Calculated properties

Crystal	Method	Remark	ΔE<sub>sub</sub> of Al relative to the most stable Al state there [eV]	Energy difference between the substitutional Al–vacancy pair on Cu sites and the most stable state of Al there [eV]	Interstitial or interstitialcy Al defect energy, with the most stable Al state there as zero [eV]
Al diffusion along the Σ5(310)[001] STGB in fcc Cu	PBEsol	the same calculation in r2SCAN missed its lab check	0.00	0.74	0.32